DFT results

| formula | space group | theory | bulk elastic modulus [GPa] |
|---|---|---|---|
| Ba2FeSbS5 | Pnma | r2SCAN+rVV10 | 34 |
| ScTi3Mo2C6 | R-3m | DFT (r2SCAN) | 276 |
| Au6Sn7Si3P12 | R3 | r2SCAN+rVV10 | 75 |
| Ga2SbAs | I-42d | r2SCAN+rVV10 | 64 |